Computed values

[r²SCAN] MoN₂Zr [P4/mmm, no. 123]: lowest zone-center optical phonon frequency (negative if imaginary) = -135.9 cm^-1